DFT results

GeS (space group P63mc), type: rock salt by derived from the RPA on a second structure type (on r²SCAN's orbitals) => abs(E_RPA − E_RPA(rock salt)) 55 meV atom⁻¹
zinc-blende AgI, type: rock salt by derived from the RPA on a second structure type (on r²SCAN's orbitals) => abs(E_RPA − E_RPA(rock salt)) 21 meV atom⁻¹